## BaSrMnSbO₆ in F4̄3m, no. 216
DFT (r2SCAN) results
volume: 12.9 Å³/atom

## Cd₃Hg₂Se₂Te₃ in Cm, no. 8, ε_biax = +0.8% in the (001) plane
DFT (r2SCAN) results
volume: 33.1 Å³/atom